## Al2InB3SbAs5 in Cm, monoclinic
r²SCAN results
mean Sb–neighbor distance (3 nearest neighbors): 2.396 Å
mean As–neighbor distance (3 nearest neighbors): 2.263 Å